## SnGeS$_2$ in P4/mmm, tetragonal
PBE results
elastic constant C44: 24.44 GPa
Poisson's ratio (Hill average): 0.238
longitudinal speed of sound in a polycrystal: 4.773 km/s
transverse speed of sound in a polycrystal: 2.799 km/s
elastic Debye temperature: 326.4 K

## Ti$_2$Sc$_2$Se$_7$ in C2/m, monoclinic
LDA+U results
computed band gap: 0.40 eV

## HfSnSi$_2$O$_8$ in Imm2, orthorhombic
r²SCAN results
mean electron effective mass: 0.36 electron masses

## Zr2TiSiO8 in I-4m2
rigid-ion Morse (force field) results
volume: 11.6 Å³ per atom

## Ti$_4$SSe$_6$Te in P3m1, trigonal
PBE+D3(BJ) results
computed band gap: 0.00 eV

## Hf$_2$CaSrO$_6$ in Cmmm, orthorhombic
r2SCAN+D3(BJ)-ATM results
lowest optical phonon at the zone centre (negative if imaginary): -96.62 cm⁻¹

## SnSiO$_4$ in Cmmm, orthorhombic
GW (G0W0@PBE) results
computed band gap: 4.14 eV

## hafnium silicate in F$\bar{4}$3m, cubic
PBE0@PBE results
computed smallest direct gap: 7.147 eV